DFT results

In4AlAs3Sb2 (space group Cm), (010) surface, 8.7 Å film
functional: DFT-HSE06
ionization potential: 5.23 eV